Calculations on an O atom (bonded to H and C, and to La of the surface; donating an H bond to O) of intact adsorbed HCOOH on (0001)-oriented hexagonal La$_2$O$_3$ with a hydroxylated surface carrying 10.0 OH sites per nm² (coverage 0.83 per nm²) with r²SCAN ΔSCF on r²SCAN+rVV10 geometries (remark: not checked against measurements; one of several forms of this termination; the surface is metastable, as it has a lower form; at best metastable, as a reacted form is lower; a bond of the surface opens) yield an initial-state part of the O 1s shift (relative to O bonded to H and C in gaseous HCOOH) of -2.58 eV.